First-principles data

GaP (F-43m) at a substitutional Se doping level of 3.9×10²⁰ cm⁻³ (P-site dopant fraction x = 1.56%), periodic neutral impurities, r2SCAN lattice of the undoped host, spin-orbit coupling neglected by LAK on r²SCAN geometries (remark: not checked against measurements) -> shift of the valence band edge on doping (aligned at the host's cores) -0.027 eV, spectral weight kept by the valence band edge 99 %, share of the valence band edge on Se 0.7 %, shift of the conduction band edge on doping (aligned at the host's cores) -0.037 eV, spectral weight kept by the conduction band edge 94 %, share of the conduction band edge on Se 2.1 %
BAs (F-43m) at a substitutional C doping level of 5.7×10²⁰ cm⁻³ (As-site dopant fraction x = 1.56%), periodic neutral impurities, r2SCAN lattice of the undoped host, spin-orbit coupling neglected by LAK on r²SCAN geometries (remark: not checked against measurements) -> shift of the valence band edge on doping (aligned at the host's cores) 0.049 eV, spectral weight kept by the valence band edge 98 %, share of the valence band edge on C 1.1 %, shift of the conduction band edge on doping (aligned at the host's cores) 0.038 eV, spectral weight kept by the conduction band edge 99 %, share of the conduction band edge on C 0.1 %
ZnSe (F-43m) at a substitutional Cl doping level of 6.9×10²⁰ cm⁻³ (Se-site dopant fraction x = 3.12%), periodic neutral impurities, r2SCAN lattice of the undoped host, spin-orbit coupling neglected by LAK on r²SCAN geometries (remark: not checked against measurements) -> shift of the valence band edge on doping (aligned at the host's cores) -0.069 eV, spectral weight kept by the valence band edge 97 %, share of the valence band edge on Cl 0.5 %, shift of the conduction band edge on doping (aligned at the host's cores) -0.107 eV, spectral weight kept by the conduction band edge 98 %, share of the conduction band edge on Cl 1.6 %
V-doped ZnO (P63mc, 1.39% of Zn sites substituted, 5.9×10²⁰ cm⁻³), periodic neutral impurities, r2SCAN lattice of the undoped host, spin-orbit coupling neglected by DFT-r2SCAN (remark: not checked against measurements) -> shift of the valence band edge on doping (aligned at the host's cores) -0.027 eV, spectral weight kept by the valence band edge 95 %, share of the valence band edge on V 0.1 %, spin splitting of the valence band edge (minority minus majority) 0.002 eV, shift of the conduction band edge on doping (aligned at the host's cores) -0.001 eV, spectral weight kept by the conduction band edge 100 %
InSb (F-43m) at a substitutional Cd doping level of 9.0×10²⁰ cm⁻³ (In-site dopant fraction x = 6.25%), ordered neutral dopants, r2SCAN+rVV10 lattice parameters of the pristine host, spin-orbit coupling neglected by HSE06 on r²SCAN geometries (remark: not checked against measurements) -> shift of the valence band edge on doping (aligned at the host's cores) 0.109 eV, spectral weight kept by the valence band edge 98 %, share of the valence band edge on Cd 1.8 %, shift of the conduction band edge on doping (aligned at the host's cores) 0.117 eV, spectral weight kept by the conduction band edge 98 %, share of the conduction band edge on Cd 2.1 %
R-3c α-Ga2O3 with 1.56% Zr_Ga (Zr concentration 6.5×10²⁰ cm⁻³), periodic neutral impurities, r2SCAN lattice of the undoped host, spin-orbit coupling neglected by LAK on r²SCAN geometries (remark: not checked against measurements) -> shift of the valence band edge on doping (aligned at the host's cores) -0.029 eV, spectral weight kept by the valence band edge 97 %, share of the valence band edge on Zr 0.0 %, shift of the conduction band edge on doping (aligned at the host's cores) 0.031 eV, spectral weight kept by the conduction band edge 98 %, share of the conduction band edge on Zr 0.2 %
diamond (Fd-3m) with Si on 1.56% of the C sites (2.8×10²¹ cm⁻³), periodic array of neutral dopants, at the undoped r2SCAN lattice, no spin-orbit coupling by HSE06 on r²SCAN geometries (remark: not checked against measurements) -> shift of the valence band edge on doping (aligned at the host's cores) 0.123 eV, spectral weight kept by the valence band edge 94 %, share of the valence band edge on Si 3.3 %, shift of the conduction band edge on doping (aligned at the host's cores) -0.058 eV, spectral weight kept by the conduction band edge 97 %, share of the conduction band edge on Si 4.4 %
heavily boron-doped InP (F-43m, 1.2×10²¹ dopant atoms/cm³ on 6.25% of the indium sites), ordered neutral dopants, r2SCAN+rVV10 lattice parameters of the pristine host, spin-orbit coupling neglected by TASK on r²SCAN geometries (remark: not checked against measurements) -> shift of the valence band edge on doping (aligned at the host's cores) 0.001 eV, spectral weight kept by the valence band edge 91 %, share of the valence band edge on B 0.6 %, shift of the conduction band edge on doping (aligned at the host's cores) -0.305 eV, spectral weight kept by the conduction band edge 90 %, share of the conduction band edge on B 4.4 %
γ-polytype InSe (R3m) where P occupies 3.12% of the Se sites, dopant density 5.3 × 10²⁰ cm⁻³, bulk layered material, dopants in the neutral charge state, periodically repeated, on the site beside 3 In below the midplane of its layer (along z), pristine-host r2SCAN+rVV10 cell, 3m point symmetry, without SOC by HSE06 on r²SCAN+rVV10 geometries (remark: not checked against measurements; another form is close in energy, and other methods may prefer it) -> shift of the valence band edge on doping (aligned at the host's cores) 0.192 eV, spectral weight kept by the valence band edge 89 %, share of the valence band edge on P 9.1 %, shift of the conduction band edge on doping (aligned at the host's cores) 0.056 eV, spectral weight kept by the conduction band edge 99 %, share of the conduction band edge on P 1.2 %
Si3Ge (P-4m2) with Tl on 12.5% of the Ge sites (1.5×10²¹ cm⁻³), ordered alloy, periodic array of neutral dopants, at the undoped r2SCAN lattice, no spin-orbit coupling by LAK on r²SCAN geometries (remark: not checked against measurements) -> shift of the valence band edge on doping (aligned at the host's cores) 0.381 eV, spectral weight kept by the valence band edge 79 %, share of the valence band edge on Tl 12 %, shift of the conduction band edge on doping (aligned at the host's cores) 0.058 eV, spectral weight kept by the conduction band edge 95 %, share of the conduction band edge on Tl 6.8 %
Sn_Ge-doped rutile-type GeO2 (P42/mnm) at 2.08% Ge-site occupancy (7.5×10^20 cm^-3), periodic neutral impurities, r2SCAN lattice of the undoped host, spin-orbit coupling neglected by TASK on r²SCAN geometries (remark: not checked against measurements) -> shift of the valence band edge on doping (aligned at the host's cores) -0.008 eV, spectral weight kept by the valence band edge 99 %, share of the valence band edge on Sn 0.0 %, shift of the conduction band edge on doping (aligned at the host's cores) 0.042 eV, spectral weight kept by the conduction band edge 100 %, share of the conduction band edge on Sn 1.0 %
Al:CdSe in the wurtzite (P6₃mc) structure at [Al] = 4.9×10²⁰ cm⁻³, i.e. 2.78% of the Cd sites, ordered neutral dopants, r2SCAN+rVV10 lattice parameters of the pristine host, spin-orbit coupling neglected by DFT-r2SCAN (remark: not checked against measurements) -> shift of the valence band edge on doping (aligned at the host's cores) -0.040 eV, spectral weight kept by the valence band edge 93 %, share of the valence band edge on Al 0.1 %, shift of the conduction band edge on doping (aligned at the host's cores) -0.063 eV, spectral weight kept by the conduction band edge 99 %, share of the conduction band edge on Al 1.4 %
heavily nitrogen-doped ZnSe (F-43m, 1.4×10²¹ dopant atoms/cm³ on 6.25% of the selenium sites), periodic neutral impurities, r2SCAN lattice of the undoped host, spin-orbit coupling neglected by HSE06 on r²SCAN geometries (remark: not checked against measurements) -> shift of the valence band edge on doping (aligned at the host's cores) 0.068 eV, spectral weight kept by the valence band edge 93 %, share of the valence band edge on N 4.8 %, shift of the conduction band edge on doping (aligned at the host's cores) -0.204 eV, spectral weight kept by the conduction band edge 94 %, share of the conduction band edge on N 4.3 %
Zn2SnO4 (P4122) doped with 3.1×10^21 cm^-3 Ce on Zn sites (12.5% substitution), ordered array of neutral impurities, 4 nearest-neighbor O, pure host's r2SCAN lattice, spin-orbit coupling neglected by TASK on r²SCAN geometries (remark: not checked against measurements) -> shift of the valence band edge on doping (aligned at the host's cores) -0.117 eV, spectral weight kept by the valence band edge 83 %, share of the valence band edge on Ce 0.5 %, spin splitting of the valence band edge (minority minus majority) 0.001 eV, shift of the conduction band edge on doping (aligned at the host's cores) -0.021 eV, spectral weight kept by the conduction band edge 84 %
Mg-doped InAlP2 (P-4m2, 1.4×10²¹ cm⁻³, 12.5% of Al sites substituted), long-range-ordered alloy, regularly spaced neutral dopants, constrained to the pristine r2SCAN cell, no SO coupling by LAK on r²SCAN geometries (remark: not checked against measurements) -> shift of the valence band edge on doping (aligned at the host's cores) 0.070 eV, spectral weight kept by the valence band edge 97 %, share of the valence band edge on Mg 0.5 %, shift of the conduction band edge on doping (aligned at the host's cores) 0.086 eV, spectral weight kept by the conduction band edge 98 %, share of the conduction band edge on Mg 0.6 %